Crystal; Space group; System; Functional; Result
monoclinic CuZn2GaS4; No. 8; -; derived from HSE06, and from the study of doping limits (r2SCAN, against HSE06's band edges); energy difference between the n-type and p-type doping limits 1.05 eV
calcio-olivine (Ca2SiO4); -; Ge interstitial (Ge_i); DFT (r2SCAN); "binding energy of an extra germanium atom to the host lattice -5.03 eV; relaxation volume of one Ge interstitial 16.5 Å^3; difference in total cell magnetic moment (with minus without one interstitial Ge atom) 0.00 μB"